Simulation summary

DFT (r2SCAN) predicts that Nb on Hf's site next to Si on Hf's site in monoclinic HfO2 (P21/c) (net spin 1 μB at charge -2 and 2 μB at charge -3) (remark: may be a broken-symmetry spin state; the pair isn't bound at some charges; the host also self-traps holes; such values missed their lab check) has an emission width at 0 K (hole capture at charge -3) of 0.47 eV.